According to transition-state theory on rev-vdW-DF2//r2SCAN+rVV10 (no better than guessing on published processes), the initial uptake of tricarbonyl(trimethylenemethane)ruthenium after the inhibitor acetic acid (100 Pa; a layer with a one-molecule gap in each cell wherever it stays) on clean Ru(0001) vs. AlN(0001) with 75% of the surface Al atoms terminated by NH2 and 25% by NH3 (10 Pa precursor partial pressure) (remark: this method missed its lab check on sticking probabilities; first steps on ideal surfaces, not a film's selectivity; this approach missed its lab check on selectivity; uptake on AlN may be too low; uptake on Ru(0001) is rough) has a log10[uptake rate on Ru(0001) / uptake rate on AlN] at 150 °C of -6.1, a log10[uptake rate on Ru(0001) / uptake rate on AlN] at 250 °C of -5.2 and a log10[uptake rate on Ru(0001) / uptake rate on AlN] at 350 °C of -4.6.